[DFT-r2SCAN] PdAuAgIn (space group P42/mmc, #131), neutral gold-on-indium antisite, relative to the pure elements, supercell of 32 atoms: defect formation enthalpy ΔH_f = 0.4 eV
[MACE-MPA-0 (machine-learned potential)] Zr2CoNiSb2(110) slab (space group I-42d, #122), 4.3 Å thick: specific surface energy = 1.5 J m⁻²
[GW (G0W0 from r2SCAN)] ullmannite-type IrSbSe(001) slab, 6.2 Å thick: calculated E_gap = 1.0 eV
[HLE17] Ba2SrAg(100) slab (space group Pnma, #62), 8.5 Å thick: WF = 2.4 eV
[WC] SrMg6AlIn (space group P4mm, #99): formation energy = -0.1 eV atom⁻¹
[MS0] Ta3TiV2C6 (space group P3m1, #156), neutral titanium vacancy, supercell size: 48 atoms: electronic density of states near the Fermi level (within about 0.4 eV) = 0.327 states/eV per atom
[HISS] Hf3Mo2Pd(010) slab (space group Cmmm, #65), 20.6 Å thick: electronic density of states near the Fermi level (within about 0.2 eV) = 0.676 states/eV per atom
[DFT-PBEsol] LuCuAl (space group P31m), neutral Al-on-Lu antisite, 27-atom cell, from the pure elements: defect formation enthalpy ΔH_f = 1.1 eV
[DFT (LDA)] ScAl5N6(10-10) slab (space group P31m, #157), 4.8 Å thick: electron affinity = 3.6 eV
[r2SCAN+rVV10] Ti3Ru (space group Fm-3m), Ta substituting for Ti (next to 4 Ru and 4 Ti), 1 in 24: energy of substitution = 0.3 eV
[DFT-PBEsol] Nb3Mo3CoAl (space group R3, #146), neutral nitrogen interstitial defect, relative to the pure elements, supercell of 32 atoms: defect formation enthalpy ΔH_f = -1.0 eV
[DFT-PBEsol] BeCdGe2As4 (space group I-4, #82): cell volume per atom = 22 Å^3/atom